Calculated properties

1. InAs (110)–MoNi₄ interface: r2SCAN with HSE06 band edges (remark: this method failed its lab check) n-SBH -0.47 eV, p-SBH 0.72 eV
2. Pm-3m SrHg(100) on I4/mmm Pr2O2Te(102): r2SCAN+rVV10 with HSE06 band edges (remark: this method failed a lab check: a barrier's change between two metals on one substrate; 4f levels left out) n-SBH 1.04 eV, p-SBH 1.21 eV
3. Ru (101̄0)/1L-h-BN junction: r2SCAN+rVV10 with HSE06 band edges n-SBH 2.332 eV, p-SBH 3.289 eV
4. GaN (101̄0)–VIr₃ interface: r2SCAN with HSE06 band edges (remark: this method failed its lab check) n-SBH 1.03 eV, p-SBH 2.12 eV
5. P63/mmc Ru(0001) on C2/c Nb2O5(100): r2SCAN+rVV10 with HSE06 band edges (remark: this method failed a lab check: a barrier's change between two metals on one substrate) n-SBH 0.42 eV, p-SBH 3.69 eV
6. cubic LaRu₂ (111)/tetragonal HgCdTe₂ (001) [zincblende (100)] interface: r2SCAN+rVV10 with HSE06 band edges (remark: this method failed a lab check: a barrier's change between two metals on one substrate) n-SBH -0.42 eV, p-SBH 0.85 eV
7. cubic RhSi (110)/cubic CdTe (110) interface: r2SCAN+rVV10 with HSE06 band edges (remark: this method failed a lab check: a barrier's change between two metals on one substrate) n-SBH -0.04 eV, p-SBH 1.33 eV
8. I4/mcm Hf2Ge(112) on C2/c Ta2O5(100): r2SCAN+rVV10 with HSE06 band edges (remark: this method failed a lab check: a barrier's change between two metals on one substrate) n-SBH 0.55 eV, p-SBH 4.14 eV
9. Si (111)–Ni₂Si interface, with interfacial Ba: r2SCAN with HSE06 band edges (remark: this method failed its lab check) n-SBH 0.08 eV, p-SBH 1.04 eV
10. AlGaAs₂ (001)–Ru₂B₃ interface: r2SCAN with HSE06 band edges (remark: this method failed its lab check) n-SBH 0.82 eV, p-SBH 0.92 eV
11. a-Ta₂O₅ gate dielectric on InAlAs₂: r2SCAN with hybrid band edges (remark: a learned potential made the glass; this method failed its lab check) electron injection barrier 0.984 eV, hole injection barrier 3.334 eV
12. Sn-doped Sc₃Si₅(112̄0)/Si(001) interface (Sn on Si site), 1.12×10¹⁴ cm⁻²: r²SCAN (remark: an idealized interface; this method failed its lab check) Schottky barrier height for electrons 0.12 eV, hole Schottky barrier height 0.65 eV
13. Cu3Au(111) on Ta2O5(100) (B-type pentoxide structure): r2SCAN+rVV10 with HSE06 band edges n-SBH 0.58 eV
14. hexagonal Pm (0001)/monoclinic Ba₂Bi₂O₅ (100) interface: r2SCAN+rVV10 with HSE06 band edges (remark: this method failed a lab check: a barrier's change between two metals on one substrate; 4f levels left out) n-SBH 0.51 eV, p-SBH 2.22 eV
15. a-La₀.₆B₀.₄O₁.₅ gate dielectric on GaN: r2SCAN with hybrid band edges (remark: a learned potential made the glass; this method failed a lab check: barrier for electrons) electron injection barrier 2.377 eV
16. C2/m TaSb2(001) on Pbcn MgTe2O5(001): r2SCAN+rVV10 with HSE06 band edges (remark: this method failed a lab check: a barrier's change between two metals on one substrate) n-SBH 0.93 eV, p-SBH 2.34 eV
17. GaN (0001̄)–ErS interface: r2SCAN with HSE06 band edges (remark: this method failed its lab check; 4f levels left out) n-SBH 0.02 eV, p-SBH 3.13 eV
18. Y (0001)/GaPO₄ (011̄2) interface: r2SCAN+rVV10 with HSE06 band edges n-SBH 1.17 eV
19. hexagonal MnAs (101̄1)/trigonal HfS₂ (0001) interface: r2SCAN+rVV10 with HSE06 band edges (remark: this method failed a lab check: a barrier's change between two metals on one substrate) n-SBH 0.23 eV, p-SBH 1.61 eV
20. 4H-SiC (0001)–Sc₃In interface: r2SCAN with HSE06 band edges (remark: this method failed its lab check) n-SBH 0.62 eV, p-SBH 2.51 eV
21. C49-TiSi2 on Si(110), with segregated Cl: r2SCAN with HSE06 band edges (remark: this method failed its lab check) n-SBH 0.34 eV, p-SBH 0.78 eV
22. cubic NbRh₃ (110)/orthorhombic YScO₃ (100) interface: r2SCAN+rVV10 with HSE06 band edges (remark: this method failed a lab check: a barrier's change between two metals on one substrate) n-SBH 2.47 eV, p-SBH 3.83 eV
23. graphite/1L-SnS₂ junction: r2SCAN+rVV10 with HSE06 band edges (remark: this method failed a lab check: a barrier's change between two contacts, against spectra) n-SBH 0.259 eV, p-SBH 2.205 eV
24. tetragonal Nb₅Si₃ (100)/tetragonal Cs₂HgO₂ (001) interface: r2SCAN+rVV10 with HSE06 band edges (remark: this method failed a lab check: a barrier's change between two metals on one substrate) n-SBH 0.44 eV, p-SBH 2.97 eV